## CoSb2-type RhP2(1 0 0) slab, film thickness 15.8 Å
r²SCAN results
mean distance to the nearest neighbour: 2.230 Å
distance between the film's outermost nuclei: 14.03 Å
shortest distance between two atoms: 2.167 Å

## V4AuAlC2 in P-6m2, (11-20) surface, 4.3 Å film
r²SCAN results
mean distance to the nearest neighbour: 2.115 Å
distance between the film's outermost nuclei: 3.366 Å
shortest distance between two atoms: 1.912 Å

## Nb2RuTe4, (110)-oriented film, film thickness ~11 Å, plane indexed on the ordered lattice, S replacing the outermost Te atoms
PBEsol results
mean distance to the nearest neighbour: 2.548 Å
height between the outermost atoms: 9.398 Å
distance from a replaced site to the nearest atom of the rest of the film: 2.342 Å

## TiTaNiAu(1 1 0) slab in P4mm, tetragonal, film thickness 4.5 Å
r²SCAN results
mean distance to the nearest neighbour: 2.503 Å
distance between the film's outermost nuclei: 2.417 Å
shortest distance between two atoms: 2.348 Å

## Y5SbBi4(1 0 0) slab in Immm, orthorhombic, film thickness 4.4 Å
r²SCAN results
mean distance to the nearest neighbour: 3.011 Å
distance between the film's outermost nuclei: 2.762 Å
shortest distance between two atoms: 2.954 Å

## Nb2CuCS2(11-20) slab in P3m1, trigonal, film thickness 8.3 Å
PBEsol results
mean distance to the nearest neighbour: 2.167 Å
distance between the film's outermost nuclei: 7.927 Å
shortest distance between two atoms: 2.076 Å

## CoPS(1 1 0) slab in P21/c, monoclinic, film thickness 11.3 Å
r²SCAN results
mean distance to the nearest neighbour: 2.157 Å
distance between the film's outermost nuclei: 11.13 Å
shortest distance between two atoms: 2.095 Å

## V11Fe in Immm, (001) surface, 6.2 Å film
r²SCAN results
mean distance to the nearest neighbour: 2.485 Å
distance between the film's outermost nuclei: 4.071 Å
shortest distance between two atoms: 2.461 Å

## MoVS3Se in Pm, monoclinic, 2D slab, 1-layer slab
r2SCAN+D3(BJ) results
mean distance to the nearest neighbour: 2.374 Å
height between the outermost atoms: 3.175 Å
lattice constant a: 3.208 Å
lattice constant b: 5.573 Å

## Pd4Ag5(0 0 1) slab in I4/mmm, tetragonal, film thickness 7.9 Å
r²SCAN results
mean distance to the nearest neighbour: 2.786 Å
distance between the film's outermost nuclei: 6.052 Å
shortest distance between two atoms: 2.767 Å

## Nb4AuAlC2 in P-6m2, (11-20) surface, 7.8 Å film
r²SCAN results
mean distance to the nearest neighbour: 2.287 Å
distance between the film's outermost nuclei: 6.245 Å
shortest distance between two atoms: 2.057 Å

## Hf3Zn2(1 0 1) slab in P4/mmm, tetragonal, film thickness 9.5 Å
r²SCAN results
mean distance to the nearest neighbour: 2.829 Å
distance between the film's outermost nuclei: 9.291 Å
shortest distance between two atoms: 2.760 Å

## Pb4SnTe5(1 0 0) slab in Immm, orthorhombic, film thickness 9.1 Å
r²SCAN results
mean distance to the nearest neighbour: 3.040 Å
distance between the film's outermost nuclei: 7.135 Å
shortest distance between two atoms: 2.980 Å

## Ti5O2 in C2/c, (001) surface, 13.4 Å film
r²SCAN results
mean distance to the nearest neighbour: 2.049 Å
distance between the film's outermost nuclei: 12.03 Å
shortest distance between two atoms: 1.964 Å

## TiTaW4(1 0 0) slab in Cmmm, orthorhombic, film thickness 4.5 Å
r²SCAN results
mean distance to the nearest neighbour: 2.577 Å
distance between the film's outermost nuclei: 2.190 Å
shortest distance between two atoms: 2.520 Å

## Y2GeAs(0 0 1) slab in Cmcm, orthorhombic, film thickness 6.0 Å
r²SCAN results
mean distance to the nearest neighbour: 2.741 Å
distance between the film's outermost nuclei: 4.219 Å
shortest distance between two atoms: 2.576 Å

## VTiSi4 in F222, (110) surface, 6.0 Å film
PBEsol results
mean distance to the nearest neighbour: 2.443 Å
distance between the film's outermost nuclei: 5.182 Å
shortest distance between two atoms: 2.418 Å

## Ta4AuC2As(11-20) slab in P-6m2, hexagonal, film thickness 6.5 Å
r²SCAN results
mean distance to the nearest neighbour: 2.253 Å
distance between the film's outermost nuclei: 5.907 Å
shortest distance between two atoms: 2.076 Å

## TiIrZnGa(1 1 0) slab in F-43m, cubic, film thickness 8.6 Å
r²SCAN results
mean distance to the nearest neighbour: 2.540 Å
distance between the film's outermost nuclei: 7.734 Å
shortest distance between two atoms: 2.462 Å

## BaAgF5(0 0 1) slab in P-1, triclinic, film thickness 7.6 Å
r²SCAN results
mean distance to the nearest neighbour: 2.107 Å
distance between the film's outermost nuclei: 6.972 Å
shortest distance between two atoms: 1.888 Å

## CaMnRhP2(1 0 0) slab in I-4m2, tetragonal, film thickness 3.9 Å
PBEsol results
mean distance to the nearest neighbour: 2.405 Å
distance between the film's outermost nuclei: 2.787 Å
shortest distance between two atoms: 2.261 Å

## HfPt3Se8 in C2/m, sheet, 1 layer
HSE06+D3 results
mean distance to the nearest neighbour: 2.514 Å
height between the outermost atoms: 3.147 Å
lattice constant a: 3.695 Å
lattice constant b: 12.47 Å

## YMn2GeSi, (100) film, about 8 Å thick, with Cr for the outermost Mn
PBEsol results
mean distance to the nearest neighbour: 2.474 Å
height between the outermost atoms: 6.064 Å
distance from a replaced site to the nearest atom of the rest of the film: 2.366 Å

## BaCoAuP(1 0 0) slab in P4/nmm, tetragonal, film thickness 5.7 Å
PBEsol results
mean distance to the nearest neighbour: 2.541 Å
distance between the film's outermost nuclei: 4.645 Å
shortest distance between two atoms: 2.108 Å